Computed values

Ge(100)-(2×1) with the dangling bond of every dimer atom saturated by one H, surface Ge atom (bonded to 3 Ge, and to Zn of the adsorbate; 0.1 Å above the adsorbate-free surface's top heavy atom) beside the adsorbed product of the step Ge-H* + ZnEt2 → Ge-ZnEt* + C2H6, adsorbed at an areal density of 0.78/nm²
functional: r2SCAN ΔSCF on r2SCAN+rVV10 geometries
remark: its lab check passed, but had no case like this; a 3p hole stands in for the 3d one; the product may have lower forms
Ge 3d5/2 binding energy (referenced to the vacuum level of the adsorbate-free surface, calibrated to one measured line): 33.46 eV
E_B(Ge 3d5/2) − E_B(substrate Ge 3d5/2): -0.20 eV
initial-state component of the Ge 3d5/2 binding energy shift with respect to the substrate line: -0.26 eV
core-hole screening contribution to the Ge 3d5/2 BE shift relative to the substrate signal: 0.06 eV